Simulation summary

Task: estimate the hybrid DFT (HSE06) result for 6H-perovskite MgBa$_{3}$Sb$_{2}$O$_{9}$.
Answer: calculated min. direct gap 4.79 eV

Task: estimate the derived from HSE06, and from the study of doping limits (r²SCAN+rVV10, against HSE06's band edges) result for GaCdSbTe (space group I2$_{1}$2$_{1}$2$_{1}$).
Answer: width of the Fermi-level window between the doping limits 0.87 eV

Q: What does DFT (r2SCAN) give for a (0 0 1) slab of Ga$_{3}$Zr$_{4}$Ge (space group Pmm2)?
A: The r²SCAN ΔE$_{ads}$(H) is -0.47 eV, the r²SCAN ΔE$_{ads}$(N) is -1.15 eV and the r2SCAN adsorption energy of H relative to that of N is 0.68 eV.

Q: What does DFT (r2SCAN) give for Cr3S4-type Ti$_{2}$FeS$_{4}$?
A: The G-modulus is 51 GPa and the Young modulus is 123 GPa.

Q: What does DFT (r2SCAN) give for a (21$\bar{3}$0) slab of AlPdGd (space group P$\bar{6}$2m)?
A: The specific surface energy is 1.3 J/m².

Task: estimate the r²SCAN+U result for a neutral O vacancy in Li4Ni3Sn5O16 (space group P1).
Answer: change in total supercell magnetisation on introducing a vacancy 2 Bohr magnetons

Task: estimate the DFT (r2SCAN) result for the (010) surface of MgZn2O3 (space group Imm2).
Answer: ionization potential (IP) 6.3 eV

Task: estimate the DFT (r2SCAN) result for Rh$_{8}$PbSr$_{7}$Te$_{8}$O$_{48}$ (space group P1).
Answer: cell volume per atom 14 Å³/atom

Task: estimate the DFT (r2SCAN) result for Rh2Hg2B (space group Cmcm).
Answer: density 13.68 g/cm3, energy above the lowest-energy combination of other phases 99 meV/atom, E$_{coh}$ per atom 3.73 eV/atom and electronic DOS g(E$_{F}$) 0.34 per eV per atom

Q: What does hybrid DFT (HSE06) give for SrCa2P2 (space group P-3m1)?
A: The ΔE$_{f}$ is -1.3 eV/atom.

Q: What does r²SCAN+rVV10, harmonic give for Sb$_{7}$PF$_{40}$ (space group P$\bar{1}$) (remark: relaxed again to a volume 10% smaller than its try's)?
A: The r2SCAN-calculated lowest optical vibrational frequency at Γ (minus sign for imaginary modes) is 43 cm-1, the highest Γ-point phonon frequency without LO-TO splitting (r2SCAN) is 975 cm-1, the lowest cell-doubling phonon frequency (r2SCAN, negative if imaginary) is 27 cm-1, the r2SCAN imaginary soft-mode frequency (most negative value, 0 if none) is 0 cm-1, the highest r2SCAN phonon frequency is 986 cm-1 and the phonon DOS centroid (r2SCAN) is 328 cm-1.

Task: estimate the DFT (r2SCAN) result for Mn$_{6}$SbO$_{12}$ (space group R$\bar{3}$).
Answer: largest atom-resolved magnetic moment 3.27 Bohr magnetons, magnetic polarization J 0.00 T, abs((N_↑ − N_↓)/(N_↑ + N_↓)) at E$_{F}$ 0.00 % and energy of the lowest non-ferromagnetic order relative to the ferromagnetic state -10 meV per magnetic atom

Q: What does DFT (r2SCAN) give for ZnSr$_{2}$TeO$_{6}$ (space group P2$_{1}$/c)?
A: The G-modulus is 54 GPa and the Young modulus is 143 GPa.

Task: estimate the DFT (r2SCAN) result for Mg3Mo2O9 (space group P21/m).
Answer: density 3.28 g/cm3, energy above the lowest-energy combination of other phases 22 meV/atom and E$_{coh}$ per atom 5.54 eV/atom

Task: estimate the r²SCAN+rVV10 result for CrRb$_{2}$O$_{4}$ (space group Pnma).
Answer: calculated VBM–CBM gap 3.4 eV

Q: What does DD-RSH-CAM with spin-orbit coupling give for TaAg$_{3}$S$_{4}$ (space group P$\bar{4}$3m)?
A: The calculated minimum direct energy gap less the fundamental gap with the dielectric-dependent range-separated hybrid DD-RSH-CAM is 0.60 eV.